Compound; Space group; Case; Functional; Remark; Result
AlGa2BiN4; I-4; -; SCAN; doubtful: it includes the strain energy of another functional's geometry; ΔH_f -0.3 eV per atom
InGaPAs; Cm; +2% uniaxial strain along [001]; PBEsol; -; V/N 24 Å3/atom
WNbSe2Te2; P3m1; +1% equibiaxial strain in (0001), other strain components zero; r2SCAN+rVV10; -; "E_strain 2.460 meV/atom; ⟨σ_∥⟩ (tension positive) 1.721 GPa"
Cd2Zn2SSe3; R3m; -; optB88-vdW; -; effective mass of electrons 0.09 m_0
cubic TaBiBa2O6; Fm-3m; under 10 GPa; PET-OMat-S (machine-learned potential); -; V/N 15 Å3/atom
Al5W2Ti; P4/mmm; +0.5% axial strain in the [110] direction; LAK; -; electronic density of states near the Fermi level (within about 0.2 eV) 0.506 states/eV per atom
Sc3Ga; Pm-3m; -; TPSS; doubtful: it includes the strain energy of another functional's geometry; ΔH_f -0.3 eV per atom
Pt8Pd2CoMn; I4mm; -; PBEsol+DMFT; -; "largest screened d-shell local moment in the paramagnetic phase 3.965 μB; largest instantaneous d-shell magnetic moment 4.065 μB"